{"formula": "Ag2In2SeTe3", "sg": "Pm", "case": "Pm order with 58% unlike pairs", "xc": "r2SCAN+rVV10", "remark": "doubtful: it includes the strain energy of another functional's geometry", "heat of formation [eV/atom]": -0.3}